Relaxed structures from a DFT study of Pd at the coincidence interface of Mo(110) with Ta-terminated WC-type TaN(0001)

They can include metastable forms and reference structures, such as a clean host or a free molecule. Learned potentials proposed many of the starting structures, and made any amorphous part.

A slab (Mo89N42PdTa56), relaxed in r2SCAN with the first 43 atoms held:
188
Lattice="0 7.7175 0 -13.6428 0 0 0 0 35.09" pbc="T T F"
N -2.921 0.584 13.675
N -5.828 1.098 13.682
N -8.746 1.564 13.696
N -11.68 2.104 13.707
N -0.978 2.755 13.675
N -3.889 3.339 13.678
N -6.8 3.826 13.684
N -9.723 4.302 13.704
N -12.662 4.89 13.697
N -1.952 5.534 13.675
N -4.857 6.083 13.681
N -7.773 6.551 13.688
N -10.701 7.053 13.709
N 0 7.683 13.682
Ta -1.297 1.133 15.141
Ta -12.984 3.204 15.148
Ta -2.275 3.939 15.149
Ta -0.32 6.031 15.143
Ta -11.999 0.39 15.154
Ta -4.219 1.757 15.163
Ta -7.124 2.152 15.162
Ta -10.029 2.562 15.171
Ta -5.192 4.478 15.163
Ta -8.088 4.849 15.164
Ta -11.01 5.319 15.166
Ta -3.247 6.723 15.158
Ta -6.16 7.177 15.162
Ta -9.056 7.554 15.168
Mo -5.319 0.777 17.499
Mo -13.533 0.854 17.535
Mo -8.064 0.914 17.482
Mo -10.793 0.975 17.549
Mo -6.231 3.389 17.485
Mo -0.805 3.413 17.541
Mo -8.98 3.528 17.492
Mo -4.416 5.9 17.528
Mo -7.147 6.01 17.481
Mo -9.89 6.125 17.516
Mo -2.626 0.784 17.587
Mo -3.522 3.332 17.566
Mo -11.696 3.512 17.573
Mo -12.614 6.034 17.56
Mo -1.721 5.962 17.573
Ta -12.003 0.514 6.506
Ta -1.284 1.071 6.501
Ta -4.21 1.624 6.5
Ta -7.134 2.171 6.505
Ta -10.056 2.718 6.508
Ta -12.978 3.272 6.504
Ta -2.259 3.829 6.5
Ta -5.185 4.379 6.502
Ta -8.108 4.925 6.506
Ta -11.029 5.474 6.507
Ta -0.309 6.03 6.503
Ta -3.235 6.586 6.5
Ta -6.159 7.134 6.503
Ta -9.082 7.68 6.507
N -2.911 0.524 7.968
N -5.835 1.071 7.971
N -8.758 1.614 7.976
N -11.68 2.165 7.975
N -0.961 2.725 7.97
N -3.886 3.28 7.968
N -6.809 3.824 7.972
N -9.732 4.369 7.977
N -12.655 4.924 7.974
N -1.936 5.484 7.968
N -4.86 6.035 7.969
N -7.784 6.577 7.974
N -10.706 7.125 7.976
N -13.629 7.683 7.971
Ta -12.007 0.506 9.383
Ta -1.288 1.07 9.376
Ta -4.213 1.625 9.376
Ta -7.136 2.166 9.381
Ta -10.059 2.708 9.386
Ta -12.982 3.266 9.381
Ta -2.263 3.829 9.376
Ta -5.187 4.379 9.378
Ta -8.11 4.918 9.383
Ta -11.033 5.465 9.385
Ta -0.314 6.027 9.379
Ta -3.238 6.587 9.376
Ta -6.162 7.132 9.379
Ta -9.085 7.671 9.385
N -2.913 0.534 10.819
N -5.835 1.074 10.823
N -8.758 1.602 10.832
N -11.682 2.153 10.831
N -0.964 2.729 10.821
N -3.887 3.29 10.819
N -6.809 3.822 10.825
N -9.733 4.354 10.833
N -12.657 4.916 10.827
N -1.939 5.491 10.819
N -4.861 6.042 10.821
N -7.783 6.57 10.829
N -10.707 7.111 10.833
N -13.632 7.681 10.823
Ta -12.009 0.488 12.272
Ta -1.292 1.083 12.262
Ta -4.215 1.648 12.265
Ta -7.134 2.166 12.27
Ta -10.059 2.683 12.277
Ta -12.984 3.258 12.269
Ta -2.267 3.85 12.262
Ta -5.188 4.398 12.267
Ta -8.109 4.907 12.272
Ta -11.034 5.44 12.276
Ta -0.317 6.03 12.265
Ta -3.241 6.611 12.264
Ta -6.16 7.142 12.268
Ta -9.084 7.651 12.275
Mo -4.434 2.127 19.748
Mo -9.878 2.174 19.734
Mo -7.155 2.154 19.71
Mo -10.792 4.748 19.746
Mo -8.065 4.737 19.71
Mo -5.344 4.705 19.73
Mo -8.97 7.316 19.721
Mo -6.25 7.287 19.716
Mo -1.697 2.132 19.785
Mo -12.621 2.165 19.78
Mo -13.53 4.726 19.799
Mo -2.611 4.698 19.77
Mo -11.71 7.318 19.762
Mo -3.524 7.268 19.76
Mo -0.791 7.287 19.799
Mo -13.525 0.866 21.992
Mo -10.792 0.874 21.973
Mo -8.07 0.87 21.954
Mo -5.347 0.855 21.961
Mo -2.622 0.858 21.995
Mo -11.699 3.441 21.981
Mo -8.976 3.444 21.956
Mo -6.257 3.433 21.952
Mo -3.529 3.428 21.984
Mo -0.795 3.438 21.988
Mo -12.609 6.01 21.988
Mo -9.883 6.019 21.965
Mo -7.161 6.008 21.953
Mo -4.436 6 21.977
Mo -1.711 6.01 21.992
Mo -12.614 2.151 24.211
Mo -9.884 2.154 24.197
Mo -7.154 2.152 24.2
Mo -4.437 2.156 24.206
Mo -1.701 2.152 24.213
Mo -13.531 4.726 24.216
Mo -10.794 4.723 24.202
Mo -8.067 4.727 24.195
Mo -5.346 4.725 24.198
Mo -2.612 4.723 24.216
Mo -11.704 7.296 24.206
Mo -8.976 7.298 24.192
Mo -6.254 7.303 24.2
Mo -3.526 7.298 24.216
Mo -0.791 7.294 24.217
Mo -10.791 0.862 26.443
Mo -8.07 0.877 26.426
Mo -2.6 0.891 26.415
Mo -11.705 3.435 26.443
Mo -8.974 3.442 26.435
Mo -6.253 3.446 26.437
Mo -12.612 5.999 26.438
Mo -9.886 6.013 26.44
Mo -7.164 6.023 26.442
Mo -4.453 5.989 26.409
Mo -13.522 0.853 26.455
Mo -5.327 0.858 26.464
Mo -3.527 3.439 26.461
Mo -0.793 3.43 26.451
Mo -1.725 6.019 26.474
Mo -12.623 2.143 28.556
Mo -9.876 2.133 28.563
Mo -1.725 2.135 28.561
Mo -7.151 2.159 28.577
Mo -4.499 2.235 28.571
Mo -2.547 4.648 28.578
Mo -13.538 4.717 28.584
Mo -10.802 4.736 28.563
Mo -8.059 4.73 28.553
Mo -5.323 4.749 28.557
Mo -11.705 7.286 28.583
Mo -8.974 7.3 28.581
Mo -6.345 7.339 28.57
Pd -3.524 7.296 28.623
Mo -0.697 7.257 28.576

A slab (Mo89N42PdTa56), relaxed in r2SCAN with the first 43 atoms held:
188
Lattice="0 7.7175 0 -13.6428 0 0 0 0 35.09" pbc="T T F"
N -2.921 0.584 13.675
N -5.828 1.098 13.682
N -8.746 1.564 13.696
N -11.68 2.104 13.707
N -0.978 2.755 13.675
N -3.889 3.339 13.678
N -6.8 3.826 13.684
N -9.723 4.302 13.704
N -12.662 4.89 13.697
N -1.952 5.534 13.675
N -4.857 6.083 13.681
N -7.773 6.551 13.688
N -10.701 7.053 13.709
N 0 7.683 13.682
Ta -1.297 1.133 15.141
Ta -12.984 3.204 15.148
Ta -2.275 3.939 15.149
Ta -0.32 6.031 15.143
Ta -11.999 0.39 15.154
Ta -4.219 1.757 15.163
Ta -7.124 2.152 15.162
Ta -10.029 2.562 15.171
Ta -5.192 4.478 15.163
Ta -8.088 4.849 15.164
Ta -11.01 5.319 15.166
Ta -3.247 6.723 15.158
Ta -6.16 7.177 15.162
Ta -9.056 7.554 15.168
Mo -5.319 0.777 17.499
Mo -13.533 0.854 17.535
Mo -8.064 0.914 17.482
Mo -10.793 0.975 17.549
Mo -6.231 3.389 17.485
Mo -0.805 3.413 17.541
Mo -8.98 3.528 17.492
Mo -4.416 5.9 17.528
Mo -7.147 6.01 17.481
Mo -9.89 6.125 17.516
Mo -2.626 0.784 17.587
Mo -3.522 3.332 17.566
Mo -11.696 3.512 17.573
Mo -12.614 6.034 17.56
Mo -1.721 5.962 17.573
Pd -2.895 0.54 4.541
Ta -11.995 0.516 6.51
Ta -1.25 1.077 6.483
Ta -4.24 1.64 6.485
Ta -7.141 2.174 6.511
Ta -10.053 2.724 6.508
Ta -12.972 3.277 6.509
Ta -2.258 3.824 6.499
Ta -5.194 4.378 6.512
Ta -8.108 4.929 6.508
Ta -11.029 5.479 6.506
Ta -0.304 6.022 6.498
Ta -3.243 6.548 6.482
Ta -6.17 7.13 6.5
Ta -9.08 7.684 6.507
N -2.911 0.519 7.942
N -5.845 1.073 7.972
N -8.76 1.616 7.978
N -11.677 2.168 7.976
N -0.952 2.726 7.971
N -3.893 3.282 7.97
N -6.814 3.825 7.976
N -9.732 4.372 7.977
N -12.656 4.929 7.971
N -1.936 5.467 7.963
N -4.866 6.027 7.972
N -7.78 6.581 7.972
N -10.703 7.127 7.977
N -13.618 7.682 7.971
Ta -12.006 0.507 9.385
Ta -1.288 1.067 9.372
Ta -4.212 1.623 9.373
Ta -7.137 2.167 9.385
Ta -10.059 2.71 9.387
Ta -12.982 3.266 9.383
Ta -2.264 3.826 9.375
Ta -5.188 4.378 9.382
Ta -8.111 4.92 9.385
Ta -11.033 5.467 9.386
Ta -0.314 6.027 9.377
Ta -3.238 6.586 9.371
Ta -6.16 7.133 9.38
Ta -9.084 7.673 9.386
N -2.913 0.532 10.813
N -5.834 1.074 10.824
N -8.759 1.603 10.833
N -11.682 2.154 10.832
N -0.964 2.727 10.82
N -3.887 3.288 10.82
N -6.81 3.823 10.828
N -9.733 4.356 10.834
N -12.658 4.917 10.827
N -1.939 5.49 10.818
N -4.86 6.043 10.821
N -7.782 6.571 10.83
N -10.707 7.111 10.833
N -13.632 7.68 10.822
Ta -12.009 0.488 12.273
Ta -1.293 1.083 12.26
Ta -4.214 1.648 12.263
Ta -7.134 2.166 12.271
Ta -10.059 2.684 12.278
Ta -12.984 3.258 12.269
Ta -2.267 3.85 12.261
Ta -5.187 4.397 12.267
Ta -8.109 4.907 12.273
Ta -11.035 5.441 12.277
Ta -0.318 6.03 12.264
Ta -3.241 6.611 12.261
Ta -6.16 7.142 12.268
Ta -9.084 7.651 12.276
Mo -4.433 2.128 19.746
Mo -9.876 2.175 19.733
Mo -7.154 2.156 19.71
Mo -8.063 4.739 19.708
Mo -5.342 4.706 19.731
Mo -10.792 4.75 19.745
Mo -8.968 7.318 19.721
Mo -6.249 7.289 19.716
Mo -1.696 2.133 19.786
Mo -12.62 2.167 19.778
Mo -13.53 4.727 19.799
Mo -2.61 4.699 19.769
Mo -11.709 7.32 19.761
Mo -3.523 7.269 19.76
Mo -0.789 7.288 19.799
Mo -13.525 0.87 21.993
Mo -10.79 0.876 21.972
Mo -8.067 0.871 21.954
Mo -5.342 0.856 21.96
Mo -2.62 0.861 21.993
Mo -11.695 3.443 21.978
Mo -8.975 3.448 21.954
Mo -6.255 3.434 21.95
Mo -3.527 3.43 21.988
Mo -0.793 3.442 21.987
Mo -12.607 6.014 21.989
Mo -9.881 6.022 21.964
Mo -7.157 6.009 21.954
Mo -4.434 6.002 21.975
Mo -1.711 6.013 21.991
Mo -1.707 2.143 24.225
Mo -12.612 2.155 24.212
Mo -9.882 2.155 24.194
Mo -7.153 2.159 24.188
Mo -4.436 2.158 24.204
Mo -13.527 4.725 24.206
Mo -10.791 4.729 24.199
Mo -8.063 4.729 24.195
Mo -5.336 4.74 24.21
Mo -2.608 4.727 24.213
Mo -11.702 7.3 24.205
Mo -8.972 7.301 24.191
Mo -6.252 7.304 24.197
Mo -3.523 7.301 24.218
Mo -0.788 7.299 24.214
Mo -10.787 0.864 26.445
Mo -8.066 0.878 26.417
Mo -5.322 0.852 26.444
Mo -11.697 3.444 26.439
Mo -8.975 3.44 26.431
Mo -6.246 3.447 26.431
Mo -3.524 3.442 26.443
Mo -0.794 3.437 26.444
Mo -12.61 6.006 26.429
Mo -9.882 6.019 26.442
Mo -7.157 6.017 26.44
Mo -4.428 6.016 26.449
Mo -13.523 0.867 26.454
Mo -2.618 0.87 26.456
Mo -1.723 6.032 26.453
Mo -4.455 2.191 28.532
Mo -1.703 2.221 28.533
Mo -5.339 4.671 28.528
Mo -2.586 4.703 28.536
Mo -6.324 7.308 28.539
Mo -0.71 7.297 28.544
Mo -9.872 2.118 28.561
Mo -7.155 2.141 28.556
Mo -12.598 2.19 28.557
Mo -13.525 4.742 28.562
Mo -8.078 4.693 28.555
Mo -10.797 4.76 28.561
Mo -11.735 7.306 28.571
Mo -8.936 7.289 28.57
